Computed values

compound & symmetry & system & functional & remark & result \\
\hline
orthorhombic LaRhIn$_{2}$ & #63 & at the r2SCAN equilibrium geometry, lattice constants ordered a < c < b & r2SCAN + Boltzmann transport with a constant mean free path & not checked against measurements & orbital magnetoresistance with the field perpendicular to the current (three-axis average, field × mean free path = 100 T nm) 1.7 %; orbital magnetoresistance with the field perpendicular to the current (three-axis average, field × mean free path = 1000 T nm) 41 %; longitudinal Lorentz-force magnetoresistance Δρ/ρ$_{0}$ (three-axis mean, B × mean free path = 100 T nm) 0.76 %; longitudinal Lorentz-force magnetoresistance Δρ/ρ$_{0}$ (three-axis mean, B × mean free path = 1000 T nm) 19 % \\
SiHCl$_{3}$ adsorbate on Ni(111) & - & - & detailed balance with unit sticking on optB88-vdW//rev-vdW-DF2 & the same calculation in rev-vdW-DF2 missed its lab check on binding energies; some starts fell apart, so it may be short-lived & lg(k$_{des}$/s⁻¹) at T = 200 °C 10.6; lg(k$_{des}$/s⁻¹) at T = 300 °C 11.4; lg(k$_{des}$/s⁻¹) at T = 400 °C 11.9 \\